aqueous conversion of [Ge(C6H6O7)(OH)2(H2O)] (trigonal bipyramidal, singlet, ligand bound by 1 alcohol O and 1 carboxyl O, protonated at carboxyl O ×2) to [Ge(C6H7O7)(OH)3] (tetrahedral, singlet, ligand bound by 1 alcohol O, protonated at carboxyl O ×3), balanced by liquid water; ligand, in any protonation state: citrate; r2SCAN-D4/SMD//B3LYP-D4 with no outer waters (remark: not checked against measurements); standard-state Gibbs free energy change (25 °C): 7.0 kJ mol⁻¹